Simulation summary

* gaseous Si(OMe)3(acac), name: (acetylacetonato)trimethoxysilane: G0W0@ωB97X-D3(BJ)//ωB97X-D3(BJ) (remark: not checked against measurements) binding energy of occupied level 28 counted down from the HOMO, degenerate levels counted once 30.6 eV, binding energy of occupied level 29 counted down from the HOMO, degenerate levels counted once 32.0 eV, binding energy of occupied level 30 counted down from the HOMO, degenerate levels counted once 32.8 eV